Computed values

At the HSE06 hybrid DFT level, an aluminum vacancy defect in θ-Al2O3 (space group C2/m) (charge -1, spin 1, on the Al site with 4 O at a mean 1.77 Å, about C2h symmetry, nucleus: Al with 4 O at 1.74 to 1.81 Å, 3.36 Å from the atom with the most spin, mean of 4 alike) (remark: the isotropic part lacks core polarization) shows an aluminum-27 A-tensor principal value closest to zero of 0.14 MHz, an intermediate-magnitude principal component of A(²⁷Al) of -0.41 MHz and a principal ²⁷Al hyperfine coupling of largest magnitude of -0.58 MHz. According to transition-state theory on ωB97M-V//r2SCAN+rVV10, the reaction O-H* + Hf(OtBu)4 → O-Hf(OtBu)3* + tBuOH (Hf(OtBu)4 = tetrakis(tert-butoxo)hafnium) at a full inhibitor layer of trimethoxy(propyl)silane (bound by Si(nPr)(OMe)3 + H* → SiC5H13O2* + CH4O; 2.5 per nm²), less one molecule per cell, on OH-terminated amorphous HfO2 (6.7 OH nm⁻²) (in-plane cell area 1.19 nm², pressure of the gas 10 Pa) (remark: not checked against measurements; crowded by its periodic images; from a constrained structure, not a true saddle; one patch of a glass that a learned potential made; the top may be a constrained point on the way into the layer; with estimated vibrations) has an Arrhenius activation energy at 250 °C, relative to the adsorbed state of 0.93 eV and a log k (base 10, k in s⁻¹) for the surface reaction from the adsorbed state at 250 °C of -0.2. At the ωB97M-V//ωB97X-D3(BJ) level, the gas-phase abstraction Hf(CH3O)4 + H → Hf(CH3O)3(HCHO) + H2 (remark: this method missed its lab check on transition metals' reaction enthalpies) shows a Δ_rH(298 K) of -38.9 kJ/mol, a Δ_rG(100 °C, 1 bar) of -59.1 kJ/mol, a Δ_rG(200 °C, 1 bar) of -65.0 kJ/mol, a Δ_rG(300 °C, 1 bar) of -71.1 kJ/mol and a Δ_rG(400 °C, 1 bar) of -77.4 kJ/mol. According to DFT-LDA, wurtzite GaN doped with 50% Sc on the cation sites (zero external stress, random alloy modelled by one Ga24Sc24N48 SQS) (remark: the same calculation in r2SCAN+rVV10 missed its lab check) has an electronic dielectric constant in the basal plane of 6.37 and an out-of-plane optical dielectric constant (parallel to c) of 6.68. According to ωB97M-V/C-PCM//B3LYP-D4, the aqueous cleavage of the Ge-Si bond of GeH(GeH3)2-SiH3 (a cluster model of SiGe) by water (3 further explicit waters, in pure water, direct path with no adduct) (remark: this method missed its lab check; in ωB97M-V/SMD it lies below a neighboring minimum, so is no barrier from that side) has a Gibbs energy ΔG at 25 °C of transition state 2 (2 hydrogen transfers) referenced to infinitely separated reactants of 203.7 kJ/mol. At the PBEsol ΔSCF on HSE06 geometries level, an O atom (bonded to 4 In at 2.13 to 2.24 Å; 7.5 Å into the bixbyite In2O3 from the interface) in a stack of amorphous Al2O3 on bixbyite In2O3(001) (remark: atoms' shifts narrowly missed their lab check; one small model of the interface) shows a core-level O 1s binding-energy shift (relative to the mean line inside the bixbyite In2O3) of -0.06 eV, an initial-state part of the O 1s shift (relative to the mean line inside the bixbyite In2O3) of -0.06 eV and a final-state (screening) part of the O 1s shift (relative to the mean line inside the bixbyite In2O3) of 0.00 eV. At the HSE06 hybrid DFT level, the hydrogen interstitial neighboring the fluorine interstitial in low quartz (SiO2) (global-minimum configuration found for each charge state) (remark: the supercell may bias an open shell's anisotropy; not checked against measurements) shows an ε(+1/0) − E_VBM at ΔV/V = -1.5% (hydrostatic) of 0.027 eV, a Fermi level above E_V at which the stable charge state changes between +1 and 0, with -2% biaxial strain in the (001) plane of 0.246 eV and a Fermi level above E_V at which the stable charge state changes between +1 and 0, for the lowest-energy defect orientation at -1% strain under uniaxial stress along [100] of 0.011 eV. At the r2SCAN+rVV10//rev-vdW-DF2 level, the reaction N2H4* → 2 NH2* on Mo(110) precovered with 1.7 PhEt per nm² (1.75 nm² cell, PhEt: ethylbenzene) (remark: the same calculation in rev-vdW-DF2 missed its lab check on clean surfaces' barriers; the search may have missed a lower arrangement of the layer; the clean surface's cell may differ in width) shows a ΔE_TS relative to the clean surface (gas-phase reference for both) of 0.50 eV.